Computed values

gaseous CuCl(C2H4), name: chloro(ethylene)copper by ωB97M-V//ωB97X-D3(BJ) (remark: not checked against measurements) => vertical ionization energy 9.51 eV, VEA 0.12 eV, adiabatic EA 0.49 eV, first VDE of the corresponding monoanion 1.31 eV
gaseous WCp, name: (cyclopentadienyl)tungsten by CCSD(T)//ωB97X-D3(BJ) (remark: not checked against measurements; a ground state's spin is unsure; a structure keeps a stray imaginary mode) => vertical ionization energy 6.19 eV, VEA 0.97 eV, adiabatic EA 1.02 eV
gaseous Ta(NEt)Br3, name: tribromo(ethylimido)tantalum by r²SCAN-D4//ωB97X-D3(BJ) (remark: not checked against measurements) => vertical ionization energy 9.11 eV, adiabatic IE 8.72 eV, VEA 0.90 eV, adiabatic EA 1.24 eV, first VDE of the corresponding monoanion 1.68 eV
gaseous FeF2(CO), name: carbonyldifluoroiron by CCSD(T)//ωB97X-D3(BJ) (remark: not checked against measurements) => vertical ionization energy 9.95 eV, adiabatic IE 9.69 eV, VEA 0.58 eV, adiabatic EA 1.64 eV, first VDE of the corresponding monoanion 2.55 eV
gaseous TiCpH, name: (cyclopentadienyl)hydridotitanium by ωB97M-V//ωB97X-D3(BJ) (remark: not checked against measurements) => vertical ionization energy 6.68 eV, adiabatic IE 6.61 eV, VEA 0.09 eV
gaseous Nb(OEt), name: ethoxoniobium by B2GP-PLYP-D3(BJ)//ωB97X-D3(BJ) (remark: not checked against measurements) => vertical ionization energy 6.40 eV, adiabatic IE 5.87 eV
gaseous InCl(NMe3), name: chloro(trimethylamine)indium by CCSD(T)//ωB97X-D3(BJ) (remark: not checked against measurements) => vertical ionization energy 8.23 eV, adiabatic IE 7.82 eV, adiabatic EA 0.11 eV, first VDE of the corresponding monoanion 0.24 eV
gaseous ZnMe(nBu), name: butyl(methyl)zinc by PBE0-D3(BJ)//ωB97X-D3(BJ) => vertical ionization energy 8.66 eV
gaseous SnCl3(NH2), name: amidotrichlorotin by PBE0-D3(BJ)//ωB97X-D3(BJ) (remark: not checked against measurements) => vertical ionization energy 10.51 eV, adiabatic IE 9.59 eV, VEA 0.75 eV, adiabatic EA 2.05 eV, first VDE of the corresponding monoanion 3.51 eV
gaseous BHCl2, name: dichloroborane by PBE0-D3(BJ)//ωB97X-D3(BJ) => vertical ionization energy 11.63 eV, adiabatic IE 11.08 eV
gaseous Rh(NH2), name: amidorhodium by B2GP-PLYP-D3(BJ)//ωB97X-D3(BJ) (remark: not checked against measurements) => vertical ionization energy 7.48 eV, adiabatic IE 7.50 eV, VEA 0.57 eV, adiabatic EA 0.69 eV
gaseous TiHCl3, name: trichlorohydridotitanium by PBE0-D3(BJ)//ωB97X-D3(BJ) (remark: not checked against measurements) => vertical ionization energy 11.58 eV, AIE (cation rearranges) 8.97 eV, VEA 2.00 eV, adiabatic EA 2.51 eV, first VDE of the corresponding monoanion 2.94 eV